When a V_S–F complex near the a-HfO2/1L-WS2 interface (located in the single layer of WS2, 1.5 Å off interface #1) is calculated with HSE06+D3(BJ) (remark: one site in one model; not checked against measurements), the binding energy (positive if bound) relative to interstitial F 0.9 Å into the amorphous HfO2 (Fermi level at the VBM of monolayer WS2) is 2.06 eV and the binding energy (positive if bound) relative to interstitial F 0.9 Å into the amorphous HfO2 (Fermi level at mid-gap of monolayer WS2) is -0.01 eV.